DFT results

the transition state of the gas-phase reaction Ru(C2H5)Cp(CO)2 + HOSiH2OSiH2OH → Ru(OSiH2OSiH2OH)Cp(CO)2 + C2H6, singlet path, step 1 of 2; path: proton relay through the neighboring OH; second reactant: a molecular model of a pair of neighbouring silanols; surface modeled: silica by ωB97X-D3(BJ) => r_Ru–O (bond formed during the reaction) 4.14 Å, MBO of the Ru–O bond that forms in the reaction 0.00, r_H–C (bond formed during the reaction) 1.29 Å, MBO of the H–C bond that forms in the reaction 0.47, r_H–O (bond formed during the reaction) 1.74 Å, MBO of the H–O bond that forms in the reaction 0.11